Simulation summary

formula; symmetry; functional; formation energy per atom [eV atom⁻¹]
InGaAl4Sb4P2; Cm; PET-OMAD-S (machine-learned potential); -0.2